DFT results

In experiments on Zr on Si, the Schottky barrier for electrons is 0.55 eV (n-type) and the Schottky barrier for holes is 0.55 eV ((111) face, p-type, polycrystalline contact, photoresponse). We ran r²SCAN with HSE06 band edges on a Zr contact on Si(110) and found that its φ$_{Bn}$ is 0.451 eV and its φ$_{Bp}$ is 0.668 eV. When AcH$_{2}$(111)/Cu(111) is calculated with r²SCAN+rVV10, the work per unit area to separate the interface into two free surfaces is 2.01 J/m^2, the shortest interatomic distance across the interface is 1.75 Å and the work function difference (AcH$_{2}$ minus Cu) is -2.73 eV. When P63/m LaBr3(10-10) on P63/m AcBr3(10-10) is calculated with r²SCAN+rVV10, the work per unit area to separate the interface into two free surfaces is 0.513 J/m^2, the shortest interatomic distance across the interface is 3.11 Å and the interface dipole Δ is 0.172 eV. We ran r²SCAN+rVV10 on P-3m1 La2O3(01-11) on I41/amd LuPO4(100), fit 2 and found that its work per unit area to separate the interface into two free surfaces is 1.33 J/m^2, its shortest interatomic distance across the interface is 2.09 Å and its interface dipole Δ is -1.32 eV.